Simulation summary

At the RPBE//rev-vdW-DF2 level, layer of Br adatoms on the (111) surface of Al$_{3}$Sc with mixed Al-Sc termination (in-plane cell area 1.16 nm²) (remark: not checked against measurements) shows a mean energy of formation per adsorbate from Br$_{2}$(g) at 0.9 per nm² of -1.91 eV, a mean energy of formation per adsorbate from Br$_{2}$(g) at 1.7 per nm² of -1.92 eV, a mean energy of formation per adsorbate from Br$_{2}$(g) at 3.4 per nm² of -1.87 eV, a mean energy of formation per adsorbate from Br$_{2}$(g) at 4.3 per nm² of -1.81 eV, a mean energy of formation per adsorbate from Br$_{2}$(g) at 5.2 per nm² of -1.78 eV and a mean energy of formation per adsorbate from Br$_{2}$(g) at 6.0 per nm² of -1.71 eV. At the transition-state theory on HSE06-D3(BJ)//r2SCAN+rVV10 level, H2 adsorbed on hydroxylated monoclinic ZrO2(-111), with 4.5 bridging OH per nm², carrying the product of Mo(CO)6 → Mo(CO)5* + CO (supercell area 1.33 nm², p$_{gas}$ = 10 Pa) (remark: not checked against measurements) shows a log10(equilibrium coverage) of the molecularly adsorbed species at 250 °C, as a fraction of sites and with reactions neglected of -7.8. According to HSE06 hybrid DFT, Mo on the Sc site (MoSc) in ordered Sc$_{0.125}$Al$_{0.875}$N in Cm (ordered alloy, chemical potentials referenced to the elemental phases) (remark: a hybrid suits this metal reservoir poorly; not checked against measurements) has a formation energy in the -1 charge state with the Fermi level at the valence band maximum of 9.87 eV and a formation energy in the -2 charge state with the Fermi level at the valence band maximum of 15.03 eV. According to HSE06-D3//r2SCAN+rVV10, O$_{2}$ on aminated m-HfO$_{2}$(001) (3.8 bridging NH$_{2}$ and 3.8 bridging OH per nm²) (non-dissociative adsorption, θ = 0.95 nm⁻²) (remark: not checked against measurements; the surface is metastable, as it has a lower form) has an adsorption energy, defined as E(adsorbate/surface) − E(surface) − E(free adsorbate) of -0.14 eV. According to HSE06 hybrid DFT, Bi on Si's site in α-quartz SiO2 in P3221 (net spin 0 μB at charge +1 and 1 μB at charge 0) (remark: such energies were too low in their lab check) has a vertical photoluminescence energy for electron capture at charge +1 of 4.43 eV, a vertical electron photoionization energy of the defect in charge state 0 of 7.02 eV, a vertical luminescence energy for valence-band hole capture, initial defect charge 0 of 0.80 eV and a vertical photoionisation energy for hole release from charge state +1 of 3.40 eV. At the r2SCAN+rVV10//rev-vdW-DF2 level, the bond-breaking step that turns adsorbed CH$_{3}$CCHC into adsorbed CH$_{2}$CCHC plus hydrogen adatom on Al/Ir-terminated IrAl(110) (remark: not checked against measurements) shows a reaction energy with each species adsorbed separately of -0.18 eV. According to rev-vdW-DF2//r2SCAN+rVV10, the reaction Hf* + 4 F* + 3 Hacac(g) → Hf vacancy + HfF(acac)3(g) + 3 HF(g) at a top Hf atom (originally bonded to 6 F) on amorphous HfF$_{4}$ (surface area of 1.39 nm² per cell) (remark: r2SCAN+rVV10 missed its lab check on which materials etch; one site of one small amorphous model) has a total reaction energy per atom removed of 2.24 eV. According to r2SCAN on r2SCAN+rVV10 geometries, intact adsorbed aniline on clean (111) surface of copper (coverage = 1.14/nm2) has a work function after adsorption of 3.57 eV. At the HSE06 hybrid DFT level, C on the N site (CN) in c-BN (charge 0, spin 1/2, about C3v symmetry, nucleus: B with 1 C at 1.56 Å and 3 N at 1.56 to 1.59 Å, 1.56 Å from the atom with the most spin, mean of 3 alike) (remark: in a test radical the isotropic part was over 25% off the all-electron value) shows a principal ¹¹B hyperfine coupling constant of smallest magnitude of -3.64 MHz, a middle ¹¹B hyperfine tensor eigenvalue (ordered by magnitude) of -11.4 MHz, a ¹¹B hyperfine tensor eigenvalue of largest magnitude of -12.3 MHz and a core-polarization correction to the ¹¹B Fermi-contact hyperfine coupling of -0.02 MHz. At the PBE0-D3(BJ) level, the gas-phase reaction RuCp(dmpd) + NH3 → RuCp(NH2) + Hdmpd (dmpd: 2,4-dimethylpentadienyl) shows a magnitude of the imaginary frequency at the transition state of 952 cm^-1, a breaking N-H bond length in the transition state of 1.440 Å, a breaking Ru-C bond length in the transition state of 3.460 Å, a d$_{TS}$(C-H), forming bond of 1.274 Å and a d$_{TS}$(Ru-N), forming bond of 2.067 Å. According to r2SCAN on r2SCAN+rVV10 geometries, the reaction Sc-O + H2O → Sc-OH + H-O of one molecule with one Sc-O bond in amorphous Sc2O3 (at one 2.11 Å bond picked for a low transition state and for a low product, with the attacked Sc bonded to 6 O, and the leaving O to 4 Sc at angles of 101°, 104° and 113° to the bond) (remark: not checked against measurements; a learned potential made the glass; the search is unsure in glasses with a metal) has an energy of the unreacted molecule adjacent to the bond vs. the isolated molecule and guest-free glass of -0.48 eV. According to r2SCAN meta-GGA, V_O near the HfO$_{2}$/Si(001) interface (0.3 Å into the amorphous HfO2 from interface 1, the upper (001) face of Si against HfO2, at a site bonded to 1 Hf + 2 Si, Fermi level at the VBM of Si, against O2 molecules) (remark: one site in one model; the defect moves or rebonds away from this site; a nearby site is lower; not checked against measurements) has a defect formation energy in charge state 0 of 5.24 eV.